Task: estimate the r2SCAN+rVV10 result for Na₃TaSeS₃ (R3c).
Answer: E_form -1.3 eV per atom

Q: What does DFT (r2SCAN) give for Hf₄C₃S (P6₃/mmc)?
A: The E_form is -1.3 eV per atom.

Task: estimate the r2SCAN+U+rVV10 result for K2WOF6 (Cm).
Answer: E_form -2.9 eV per atom

Task: estimate the DFT (r2SCAN) result for LiNi2Al (Fm-3m).
Answer: E_form -0.4 eV per atom

Task: estimate the r2SCAN+rVV10 result for RuIn₂ (Fddd).
Answer: E_form 0.0 eV per atom

Q: What does r2SCAN+U give for Ba₂FeScO₆ (P6₃mc)?
A: The E_form is -2.7 eV per atom.

Q: What does HSE06+D3 give for Cs₂CaSnF₆ (Fm3̄m)?
A: The E_form is -3.1 eV per atom.

Task: estimate the DFT (r2SCAN) result for NaBiInF6 (F-43m).
Answer: E_form -2.4 eV per atom

Q: What does DFT (LDA) give for Na₂BaGaAlO₂N₂ (P2/m)?
A: The E_form is -1.6 eV per atom.

Task: estimate the r2SCAN+rVV10 result for Hg3SeS2 (P42/mnm).
Answer: E_form -0.2 eV per atom

Task: estimate the r2SCAN+rVV10 result for Hg9Al2Ge4F24 (P-3).
Answer: E_form -2.3 eV per atom

Q: What does DFT (r2SCAN) give for FeNiSi₂ (P2₁)?
A: The E_form is -0.4 eV per atom.

Q: What does hybrid DFT (HSE06) give for ordered In₀.₈Ga₀.₂P (I4̄)?
A: The E_form is -0.4 eV per atom.

Q: What does DFT (r2SCAN) give for Na₂GeS₃ (Aea2)?
A: The E_form is -1.0 eV per atom.

Q: What does HSE06+D3 give for SrSnS₃ (Pnma)?
A: The E_form is -1.4 eV per atom.

Q: What does DFT (r2SCAN) give for PtSe (Pm3̄m)?
A: The E_form is -0.2 eV per atom.